Computed values

crystal & space group & system & method & total energy with respect to the P3m1 configuration with 25% unlike-atom pairs [meV per atom] \\
\hline
trigonal Ga$_2$PSb & P3m1, trigonal & ordered, space group P3m1, 12% unlike pairs & r2SCAN & -2.495 \\